DFT results

At the r²SCAN+D3(BJ)-ATM level, HfTi3O8 (Immm) (+0.8% uniaxial strain along [100]) (remark: doubtful) shows a mean electron effective mass of 1.10 m_e.
According to HSE06, CaK2Br4 (I4/mmm) (lattice fixed to that of Rb2CaBr4) has a mean electron effective mass of 0.41 m_e.
At the r²SCAN level, GaAl6P4As3 (R3m) (+1.6% biaxial strain parallel to (0001), zero out-of-plane strain) shows a mean electron effective mass of 0.35 m_e.
At the mBJ level, Ruddlesden-Popper distrontium titanate (I4/mmm) ((001) biaxial strain, ε = +1%) (remark: doubtful) shows a mean electron effective mass of 0.83 m_e.
At the PBEsol+D3 level, SnSi3Sb4S4 (P1) (remark: doubtful: the gap is so narrow that the bands may be inverted) shows a mean electron effective mass of 0.28 m_e.
At the r²SCAN level, BiTaLi6O8 (Fmm2) (ε_[010] = -2%, uniaxial) shows a mean electron effective mass of 1.11 m_e.
According to r²SCAN, VS2H (R3m) has a mean electron effective mass of 0.93 m_e.
At the PBEsol level, SnAg2SiTe4 (P1) (+4.5% strain along [010], no Poisson relaxation) (remark: doubtful: the gap is so narrow that the bands may be inverted) shows a mean electron effective mass of 0.43 m_e.
At the HSE06 level, Rb2TeSeS4 (P1) (+2.4% strain along [001], no Poisson relaxation) shows a mean electron effective mass of 0.82 m_e.
According to r²SCAN+rVV10+SOC, InScS2 (P63/mmc) ((10-10) biaxial strain, ε = +0.5%) has a mean electron effective mass of 0.42 m_e.
According to HSE06, Al2TeO6 (P-31m) (+3% biaxial strain parallel to (11-20), zero out-of-plane strain) has a mean electron effective mass of 0.30 m_e.
According to rVV10, C6H4ClNO (P21) (pressurized to 1.5 GPa) (remark: doubtful) has a mean electron effective mass of 4.78 m_e.